With HSE06 on r2SCAN geometries, we obtain for an O atom (bonded to 1 Ga and 3 Zn; 3.24 Å from the defect) at an O vacancy holding one H (charge -1; as H on metal; the missing O was bonded to 1 In, 1 Ga and 2 Zn; nearest metals Zn at 1.4 Å, Ga at 1.6 Å, Zn at 2.3 Å, In at 2.4 Å and Ga at 3.4 Å) in amorphous In-Ga-Zn-O (In:Ga:Zn = 1:3:2) (remark: such values missed their lab check; a learned potential made the glass; it may ionize in a larger cell; metals trap two of the electrons, and in HSE06 such forms are almost never as stable as charge +1) a ¹⁷O quadrupole coupling constant (C_Q) of 2.74 MHz.